First-principles data

| Crystal | Case | Theory | Remark | ⁵⁵Mn principal hyperfine coupling constant of smallest magnitude [MHz] | ⁵⁵Mn principal hyperfine coupling constant of intermediate magnitude [MHz] | Largest-magnitude principal value of the ⁵⁵Mn hyperfine tensor [MHz] | Core-polarization (CP) term of the ⁵⁵Mn isotropic HFCC [MHz] |
|---|---|---|---|---|---|---|---|
| elemental silicon (Si) | Mn_{Si} center, charge 0, spin 3/2, about C3v symmetry, nucleus: Mn with 4 Si at 2.42 to 2.48 Å, part of the defect and with the most spin | HSE06 | transition-metal guests' couplings missed their lab check; may be spin-contaminated; the orbital term is left out, and may be large | -12.3 | -59.8 | -59.8 | -338 |
| gallium mononitride (GaN) | Mn_{Ga} center, charge 0, spin 2, about C3v symmetry, nucleus: Mn with 4 N at 1.91 to 2.01 Å, part of the defect and with the most spin | HSE06 | transition-metal guests' couplings missed their lab check; the orbital term is left out, and may be large | -69.1 | -69.1 | -162 | -235 |